Calculated properties

At the rev-vdW-DF2 level, the elementary step cyclo[CCHCHCHCH]_ads → cyclo[CCCHCHCH]_ads + H_ads at the Si-terminated CoSi₂(111) surface (remark: not checked against measurements) shows a ΔE of reaction with adsorbates at infinite separation of 0.09 eV.